Calculated properties

compound, symmetry, theory, remark, energy of mixing from Sb2AsS2 and Sb2AsTe2 in the C2/m structure [meV/atom]
Sb4As2TeS3, #8, r2SCAN-L, doubtful: it includes the strain energy of another functional's geometry, 2.856